[r²SCAN] MgTi2Au in Pmmm: volume = 17.2 Å3/atom
[r2SCAN+rVV10] Sn3O5 in Pbca: volume = 13.9 Å3/atom
[r2SCAN+rVV10] ScAlP2 in P3m1: volume = 19.6 Å3/atom
[r2SCAN+rVV10] Zn3CoTe5 in P21: volume = 26.6 Å3/atom
[r2SCAN+rVV10] Rh2WO7 in P21/c: volume = 10.7 Å3/atom
[GGA-PBEsol] TaW2Mn4B4 in I4/mmm: volume = 10.2 Å3/atom
[r²SCAN] HfFeB2 in Pnma: volume = 10.2 Å3/atom
[GGA-PBEsol] La2Mn3Pd9P4Te3 in P-6: volume = 17.4 Å3/atom
[r2SCAN+U] LiMnTiO4 in P3121: volume = 10.6 Å3/atom
[r²SCAN] ScSi3N5 in P21/m: volume = 10.8 Å3/atom
[r2SCAN+rVV10] Ni4Bi2S in P1: volume = 17.5 Å3/atom
[r2SCAN+rVV10] BiSb2S5 in C2: volume = 25.2 Å3/atom